{"formula": "monoclinic hafnium dioxide", "case": "Tc-for-Hf substitution, charge +1, spin 1, about C1 symmetry, nucleus: O with 1 Tc at 2.13 Å, 3 Hf at 2.19 to 2.27 Å and 2 O at 2.42 to 2.44 Å, 2.13 Å from the atom with the most spin", "xc": "DD-PBE0 on HSE06 geometries", "a_iso(¹⁷O) [MHz]": 1.89, "¹⁷O dipolar hyperfine coupling T (A∥ = a_iso + 2T) [MHz]": 3.31, "¹⁷O quadrupole coupling constant [MHz]": -4.29, "site spin magnetisation (Voronoi-cell integration) [electrons]": -0.002}
{"formula": "layered hexagonal phase of AlN containing magnesium at 16.7% and zirconium at 16.7% of the cation sites, constrained to stay flat", "case": "film constrained in plane to the (0001) net of the wurtzite phase, equibiaxial strain -3%, alloy modeled by one Al₃₂Mg₈Zr₈N₄₈ SQS", "xc": "HSE06 on r²SCAN+rVV10 geometries", "remark": "not checked against measurements", "total energy relative to the wurtzite-structure film [meV per formula unit]": 466.2}
{"formula": "wurtzite AlN", "sg": "P63mc", "case": "Al on N's site, net spin 1 μB at charge +3 and 0 μB at charge +2, in a metastable form at charge +2", "xc": "r2SCAN", "remark": "one charge is never the lowest (negative U); this method missed its lab check", "transition level ε(+3/+2) measured from the VBM [eV]": 1.98, "transition level ε(+3/+2) measured down from the CBM [eV]": 2.92}
{"formula": "single Cu adatom on Al(111) with Pb in a quarter of its top layer", "xc": "r²SCAN+rVV10", "remark": "the adatom is metastable, as it's lower once it enters or rearranges the surface; the added element's arrangement is assumed", "d_min(adatom–Al) at the lowest-energy adsorption site [Å]": 2.40, "height h at the preferred adsorption site, above the top atom of the clean surface [Å]": 0.27, "Bader charge at the most stable site [e]": -1.33, "adatom local spin magnetic moment, magnitude, by Hirshfeld analysis at the energetically most favorable site [Bohr magnetons]": 0.00}
{"formula": "C", "sg": "Fd-3m", "case": "complex of hydrogen in an interstitial position and substitutional aluminum (Hᵢ–Al_C), spin magnetic moments of 1 and 0 μB in charge states -1 and -2, respectively", "xc": "DD-r²SCAN", "remark": "the pair isn't bound at some charges; such values missed their lab check", "emission FWHM at 0 K for hole capture in charge state -2 [eV]": 0.27}
{"formula": "a-InGaO (In:Ga = 1:1)", "case": "Ga atom (bonded to 4 O and 1 H; to 4 O without the defect; 1.71 Å from the defect) at an O vacancy holding one H (charge +1; as H on metal; the missing O was bonded to 3 Ga; nearest metals Ga at 1.7 Å, Ga at 2.0 Å, Ga at 2.3 Å, Ga at 3.3 Å and In at 3.5 Å)", "xc": "r2SCAN", "remark": "such values missed their lab check; a learned potential made the glass", "⁷¹Ga QCC (C_Q) [MHz]": -21.1, "asymmetry parameter of the nuclear quadrupole interaction": 0.79}
{"formula": "SrHfO₃ (perovskite, 8 f.u.) with 1 Bi-for-Sr and 1 Na-for-Sr substitutions", "case": "lowest-energy configuration found, zero stress, space group Pm, pseudocubic axes with a ≤ b ≤ c", "xc": "LDA", "remark": "not checked against measurements; functionals give different space groups; the cell is polar, so this may be a frozen ferroelectric's response; includes local shifts around the defects", "ionic polarization P_ion (nominal charges) [μC/cm²]": 5.2}
{"formula": "magnesium oxide (MgO)", "case": "rhenium atom occupying a magnesium lattice site (ReMg), q = -1, without phonon-carrier scattering", "xc": "PBEsol (partly with r²SCAN force constants) + T-matrix and Boltzmann transport", "remark": "the same calculation in r2SCAN missed its lab check on dopants that give free carriers; the defect's scattering is probably a little low", "κL at 300 K with 1 × 10¹⁷ defects/cm³ [W m-1 K-1]": 54.2, "lattice component of the thermal conductivity at 300 K with 1 × 10¹⁸ defects per cm³ [W m-1 K-1]": 53.6, "κ_lat(300 K) at a defect concentration of 1×10¹⁹ cm⁻³ [W m-1 K-1]": 49.0, "lattice thermal conductivity κL (300 K, 1e20 defects/cm³) [W m-1 K-1]": 32.5, "κ_lat(300 K) at a defect concentration of 1×10²¹ cm⁻³ [W m-1 K-1]": 11.6}
{"formula": "NiSi2", "sg": "Fm-3m", "case": "H migration by the interstitial mechanism, at the highest saddle for diffusion in three dimensions, H next to 2 Si and 2 Ni", "xc": "r2SCAN", "vibrational quantum of H for the lower of two modes orthogonal to the reaction coordinate (rigid host) [meV]": 65, "higher vibrational energy ħω of H perpendicular to the migration path (host atoms fixed) [meV]": 211}
{"formula": "bare SnO₂(110) in the rutile structure", "case": "ordered monolayer of the carboxylic acid C12H22O2 (R-COOH → RCOO* + H*, R = undec-10-enyl, H* on a surface anion)", "xc": "optB88-vdW on rev-vdW-DF2 geometries", "remark": "this kind of calculation missed its lab check; sensitive to the slab's thickness; at one density or more, not every molecule is bonded to the surface; at one density or more, protons moved, so the layer isn't quite the equation's product", "packing density with the lowest energy per molecule among 2.33, 3.11 and 4.66 [molecules/nm²]": 2.33}
{"formula": "amorphous SiO₂ slab with an areal density of 4.1 OH per nm²", "case": "etch step (*O)SiF3 + HF(g) + NH3(g) → *OH + NH3(g) + SiF4(g) (HF breaking the last Si-O back bond, with NH3 as the proton's relay; once the site has reacted with 1 HF), initial bond lengths at one Si site: Si–F 1.56, 1.57, 1.57 Å, Si–O 1.59 Å, cell area 1.45 nm²", "xc": "ωB97M-V//r²SCAN+rVV10 with a CCSD(T) cluster correction", "remark": "not checked against measurements; one patch of a glass that a learned potential made; one site of one small amorphous model; the surface is metastable, as it has a lower form", "reaction energy from the separated reactants to the separated products [eV]": 0.05}
{"formula": "hexagonal GaN (P63mc) in which Cl substitutes for 1.39% of the N (dopant concentration 6.1×10²⁰ cm⁻³)", "case": "periodically repeated neutral dopants, lattice constants fixed at the undoped r2SCAN values", "xc": "r2SCAN", "remark": "not checked against measurements", "(EF − E_CBM)_SOC − (EF − E_CBM)_noSOC for the rigid-band pristine host with the same number of electrons [eV]": 0.000}
{"formula": "O diffusion into the Al-terminated NiAl(100) surface", "case": "1.5 × 10¹⁴ O atoms/cm², migration from the most favorable site no deeper than 2.15 Å to the most favorable one 2.15–4.3 Å deep", "xc": "rev-vdW-DF2", "remark": "not checked against measurements", "overall activation barrier Ea (not ZPE-corrected) [eV]": 0.60, "zero-point energy (ZPE) contribution to the activation barrier [eV]": -0.01, "frequency prefactor evaluated at 300 °C [s⁻¹]": 6.4e+12}
{"formula": "Al(N(CH3)2)2Cp adsorbed on Al/Cu-terminated η2-CuAl(001) (axes b < c < a)", "xc": "rev-vdW-DF2", "remark": "an adsorbate's ring lies on the surface, and has nearly left its metal", "Al-C bond length of the adsorbed species [Å]": 2.01, "maximum C–C bond distance in the adsorbate [Å]": 1.58}
{"formula": "rhombohedral AlLaO₃", "case": "complex of a nitrogen atom occupying an oxygen lattice site and a nitrogen atom occupying an oxygen lattice site (NO–NO), global-minimum configuration found for each charge state", "xc": "HSE06", "remark": "rough, as the host's stress is far from linear; the supercell may bias an open shell's anisotropy; not checked against measurements", "defect level E(+3/+2) − Ev, hydrostatic strain with ΔV/V₀ = -1.5% [eV]": 1.618, "defect level E(+3/+2) − Ev, hydrostatic strain with ΔV/V₀ = +1.5% [eV]": 1.797, "(+3/+2) charge transition level above the VBM at +2% biaxial strain in the (001) plane [eV]": 1.750, "CTL (+3/+2) from the valence band edge at -1% strain, [100] uniaxial loading, most favourable orientation [eV]": 1.606, "CTL (+3/+2) from the valence band edge at +1% strain, [100] uniaxial loading, most favourable orientation [eV]": 1.688}
{"formula": "bare TiN(100)", "case": "surface Ti atom (bonded to 5 N, and to N of the adsorbate; level with the adsorbate-free surface's top heavy atom; one of 3 alike) beside the adsorbed product of the step W(NtBu)2(NMe2)2 → W(NtBu)2(NMe2)* + NMe2*, coverage 0.86 per nm²", "xc": "r²SCAN ΔSCF on r²SCAN+rVV10 geometries", "remark": "its lab check passed, but had no case like this; its calibration, in a metal, may not carry over; the product may have lower forms", "Ti 2p3/2 binding energy (referenced to the Fermi level, calibrated to one measured line) [eV]": 454.97}
{"formula": "Co", "sg": "P63/mmc", "case": "under a constant hydrostatic tension of 2 GPa, in tension along [0001], other stresses relaxed, stress and strain counted from the hydrostatic state", "xc": "PBEsol", "remark": "not checked against measurements; approximate; only a few wavevectors were tested", "true stress at the onset of the first instability (soft phonon mode) [GPa]": 28.5, "tensile engineering strain at first instability [%]": 10.1}
{"formula": "β-Si3N4", "sg": "P63/m", "case": "Mg on Si's site next to Si on N's site, charge -2, spin 1/2, on the N site with 3 Si at a mean 1.74 Å, about Cs symmetry, nucleus: Mg with 4 N at 1.89 to 2.29 Å and 1 Si at 2.46 Å, part of the defect, 2.46 Å from the atom with the most spin", "xc": "r²SCAN on HSE06 geometries", "CQ(²⁵Mg) [MHz]": 21.5, "site spin magnetisation (Voronoi-cell integration) [electrons]": 0.105}
{"formula": "unpassivated Si(111) surface in the 2×2 adatom–rest-atom structure", "case": "C atom (bonded to 2 C and N) of intact adsorbed aniline, 0.65 nm⁻² coverage", "xc": "PBEsol ΔSCF on r²SCAN+rVV10 geometries", "remark": "not checked against measurements; the real surface's full reconstruction is left out", "C 1s core-level shift (CLS) referenced to C bonded to N and 2 C atoms in gas-phase PhNH2 [eV]": -1.25}
{"formula": "amorphous 1:1:4 indium-gallium-zinc oxide", "case": "O atom (neighbours Zn at 1.94 Å (which has 5 O), Zn at 2.02 Å (4 O), In at 2.08 Å (5 O), Zn at 2.19 Å (4 O); 2.21 Å from the defect) at an O vacancy with one H 4.2 Å away (charge -1; as H on metal; the missing O was bonded to 1 In and 3 Zn; the metals nearest to the vacant site are Ga at 1.5 Å, In at 1.8 Å, Zn at 2.5 Å, Zn at 2.6 Å and Zn at 3.3 Å)", "xc": "HSE06 on r²SCAN geometries", "remark": "such values missed their lab check; a learned potential made the glass; metals trap two of the electrons, and in HSE06 such forms are almost never as stable as charge +1", "¹⁷O QCC (C_Q) [MHz]": 3.74, "asymmetry parameter of the nuclear quadrupole interaction": 0.34}
{"formula": "β-SiC", "case": "fluorine atom occupying a carbon lattice site (FC), charge state +2, 1 unpaired electron, free-carrier scattering neglected, defect concentration 1 × 10²⁰ cm⁻³", "xc": "r²SCAN + T-matrix and Boltzmann transport", "remark": "this method missed its lab check on dopants that give free carriers; leaves out scattering by the defect's spin or reorientation; may not be converged in the phonon mesh; rough, as an atom is too loosely held to be harmonic", "κL (300 K, defect mass perturbation only) [W m-1 K-1]": 487}
{"formula": "gas-phase protolysis YCp3 + HCl → YCp2Cl + CpH", "xc": "ωB97X-D3(BJ)", "Y–C bond distance (reacting bond, first reactant) [Å]": 2.64, "Mayer bond order of the reacting Y-C bond in the first reactant": 1.49, "Y partial charge in the first reactant (Hirshfeld scheme) [e]": 0.56, "internuclear distance of the reacting H–Cl bond in the second reactant [Å]": 1.28, "Mayer bond order of the reacting H-Cl bond in the second reactant": 0.99}
{"formula": "TiO₂ in the rutile structure with 4 Sb in place of Ti and 1 vacant Ti site for every 12 formula units", "case": "stress-free orthorhombic cell (Pmm2), most stable ordering examined", "xc": "r²SCAN+rVV10", "remark": "not checked against measurements; the rutile cell can't hold a distortion that may lower it", "⟨Ti–X⟩ bond length [Å]": 1.946, "minimum bond length around Ti [Å]": 1.805, "effective coordination number of Ti": 5.6, "largest deviation of Ti from its ideal lattice site [Å]": 0.18, "⟨Sb–X⟩ bond length [Å]": 1.975, "minimum bond length around Sb [Å]": 1.896}
{"formula": "a Si dangling bond (backed by three Si) near the interface of HfO2 on Si(001)", "case": "0.6 Å into the Si from interface 1, the upper (001) face of Si against HfO2, total charge 0, reaction: Si-H + HF → Si-F + H2", "xc": "HISS", "remark": "one path at one site in one model; an end point may not be fully relaxed; more than one step, with one saddle converged; the path dips below its end; not checked against measurements", "reverse barrier [eV]": 1.85}
{"formula": "α-AlF₃(01-12) with one extra AlF₃ formula unit", "case": "reaction Al* + 3 F* + CH3CN(g) → AlF3(CH3CN)(g) at the added Al atom (originally bonded to 5 F), in-plane supercell area: 1.92 nm2", "xc": "ωB97M-V//r²SCAN+rVV10", "remark": "not checked against measurements", "energy of the overall reaction per atom removed [eV]": 1.92}
{"formula": "h-BN", "sg": "P6₃/mmc", "case": "complex of hydrogen in an interstitial position and a silicon atom occupying a boron lattice site (Hᵢ–Si_B), at the measured lattice, charge +1, spin 1/2, about Cs symmetry, nucleus: N with 2 B at 1.43 to 1.44 Å and 1 Si at 1.69 Å, 1.69 Å from the atom with the most spin, mean of 2 alike", "xc": "HSE06", "remark": "this charge is never the stable one", "¹⁴N Fermi contact hyperfine constant [MHz]": 14.5, "¹⁴N dipolar HFCC A_dip (A∥ = A_iso + 2A_dip) [MHz]": 3.10, "¹⁴N nuclear quadrupole coupling constant [MHz]": -1.36, "nuclear quadrupole coupling asymmetry η": 0.33, "site spin magnetisation (Voronoi-cell integration) [electrons]": 0.054, "atomic s spin population ρs (PAW sphere) [electrons]": 0.005}
{"formula": "zinc oxide (ZnO)", "case": "complex of a sulfur atom occupying an oxygen lattice site and a copper atom occupying a zinc lattice site (SO–CuZn), global-minimum configuration found for each charge state", "xc": "HSE06", "remark": "its two charges lie on unlike sites or axes; not checked against measurements", "defect level E(+2/+1) − Ev, hydrostatic strain with ΔV/V₀ = -1.5% [eV]": 0.335, "CTL (+2/+1) from the valence band edge at +1% strain, [100] uniaxial loading, most favourable orientation [eV]": 0.475}
{"formula": "ordered In₀.₂₅Al₀.₇₅As", "sg": "P-43m", "case": "iodine atom occupying an arsenic lattice site (IAs), ordered alloy", "xc": "DD-RSH-CAM", "transition level ε(+2/0) measured from the VBM [eV]": 1.74, "transition level ε(+2/0) measured down from the CBM [eV]": 0.52}
{"formula": "first transition state in the aqueous cleavage of the Si-O bond of SiF3-OZr(OH)3 (a cluster model of a silicate of Zr) by water (helped by H3PO4)", "case": "3 further explicit waters, etchant at 1 mol/L, associative path; at this point: Si-O forms and 2 H transfers", "xc": "B3LYP-D4/C-PCM", "Si–O distance to the leaving group [Å]": 1.626, "imaginary-mode frequency νi (magnitude) [cm-1]": 404, "Si···O distance for the bond being formed [Å]": 1.849, "∠(forming bond, bond to LG) [deg]": 89}
{"formula": "amorphous Ga-Zn oxide (Ga:Zn = 1:1)", "case": "Zn atom (bonded to 4 O; 1.91 Å from the defect) at an O vacancy (charge +2; the missing O was bonded to 1 Ga and 2 Zn; nearest metals Zn at 1.9 Å, Ga at 2.4 Å, Zn at 2.4 Å, Ga at 2.7 Å and Zn at 2.8 Å)", "xc": "r2SCAN", "remark": "such values missed their lab check; a learned potential made the glass; the sign means little, as η is near 1", "⁶⁷Zn quadrupole coupling constant (C_Q) [MHz]": 15.5, "asymmetry parameter of the nuclear quadrupole interaction": 0.90}
{"formula": "solid Lu(C13H28N3)(C5H5)2 (C13H28N3 has SMILES CC(C)N=C([N-]C(C)C)N(C(C)C)C(C)C)", "case": "molecular crystal, space group P21/c, Z = 4 in the primitive cell, hypothetical structure based on the Y analogue", "xc": "r²SCAN+rVV10//rev-vdW-DF2", "remark": "the same calculation in rev-vdW-DF2 missed its lab check on differences between like compounds", "E_sub (no ZPE or thermal corrections) [kJ mol⁻¹]": 148.2, "subl. enthalpy (298 K, ΔE_static − 2RT approximation) [kJ mol⁻¹]": 143.2}
{"formula": "β-Ga₂O₃", "case": "complex of an oxygen vacancy and a titanium atom occupying a gallium lattice site (VO–TiGa), mean bond lengths 2.00 Å to the 6 O neighbours of the Ga site and 2.01 Å to the 4 Ga neighbours of the O site, net magnetization 0 μB at charge +3 and 1 μB at charge +2", "xc": "DD-r²SCAN", "remark": "one charge is never the lowest (negative U); the pair isn't bound at some charges; the host also self-traps holes; such values missed their lab check", "emission FWHM at 0 K for hole capture in charge state +2 [eV]": 0.59}